ordered SnS0.5Se0.5 (space group R-3m) was studied in PBEsol, where its formation energy equals -0.45 eV/atom.
Within rVV10, a sheet of VCrP2Se8 (space group C2) (1 layer thick) is found to have a formation energy of -0.16 eV/atom.
NbMoSi3C5 (space group Cm) was studied in r2SCAN+rVV10, where its formation energy equals 0.17 eV/atom.
Sc4AlInN6 (space group Cmmm) was studied in PBE, where its formation energy equals -1.33 eV/atom.